formula; symmetry; case; functional; result
monoclinic Ge6TiVW; P2; -; DFT (PBE); "a 4.881 Å; b-axis length 6.700 Å; lattice parameter c 4.892 Å; ρ 8.596 g cm⁻³; mean nearest-neighbour distance 2.628 Å; angle between the a and c axes of the conventional cell 119.8 °"
tetragonal ordered CdS0.5Se0.5; P-4m2; biaxially strained by +3% in the (001) plane; DFT (PBEsol); "a 4.341 Å; lattice parameter c 5.687 Å; ρ 5.203 g cm⁻³; mean nearest-neighbour distance 2.575 Å; minimum distance from S to its nearest neighbors 2.555 Å; longest S–neighbour distance in the first coordination sphere 2.555 Å"
trigonal AsGaInSb; P3m1; biaxially strained by -0.75% in the (0001) plane; DFT (PBE); "a 4.352 Å; lattice parameter c 21.61 Å; ρ 5.358 g cm⁻³; mean nearest-neighbour distance 2.631 Å; minimum distance from Sb to its nearest neighbors 2.675 Å; longest Sb–neighbour distance in the first coordination sphere 2.868 Å"
trigonal ordered GaAs0.5Sb0.5; P3m1; -; DFT (PBE); "a 4.223 Å; lattice parameter c 6.963 Å; ρ 5.189 g cm⁻³; mean nearest-neighbour distance 2.548 Å; minimum distance from Ga to its nearest neighbors 2.501 Å; longest Ga–neighbour distance in the first coordination sphere 2.697 Å"